First-principles data

Nb₂MoCN₂ (#187)
functional: PBEsol
V/N: 11 Å^3/atom

cubic magnesium silicide, under uniaxial strain of +2.4% in the [111] direction
functional: rSCAN
energy relative to the unstrained structure: 4.246 meV per atom
σ (uniaxial, tension positive): 2.638 GPa